Compound  System  Theory  Remark  Bond length Hf-H [Å]  Shortest bond length Hf-O [Å]  Longest bond length Hf-O [Å]  Shortest bond length Hf-O (to the surface) [Å]  Longest bond length Hf-O (to the surface) [Å]  Height above the adsorbate-free surface's top heavy atom [Å]
α-cristobalite SiO2(101) with 4.9 single silanols per nm²  Hf atom (in C2H7HfO2; bonded to H and 2 O, and to 2 O of the surface) of the adsorbed product of the step O-Hf(OMe)3* → O-HfH(OMe)2* + H2C=O (earlier: Hf(OMe)4 monomer binds at O-H and loses OMe as MeOH), coverage 0.61 per nm²  r²SCAN+rVV10  the product may have lower forms  1.84  1.95  2.01  1.94  2.33  1.1